Calculated properties

Calculations on a Ga atom (bonded to 4 O; 3.42 Å from the defect) at an O vacancy holding one H (charge +1; as H on metal; the missing O was bonded to 2 In and 1 Ga; nearest metals Ga at 1.5 Å, In at 2.2 Å, In at 2.7 Å, Ga at 3.5 Å and Ga at 3.6 Å) in amorphous InGaZnO4 (cooled at 270 K/ps) with LAK on r2SCAN geometries (remark: such values missed their lab check; a learned potential made the glass) yield a gallium-71 quadrupolar coupling C_Q of 11.5 MHz.